r²SCAN+D3(BJ)-ATM run on sulvanite-type Cu3TaS4 in P-43m finished: static dielectric constant = 6.2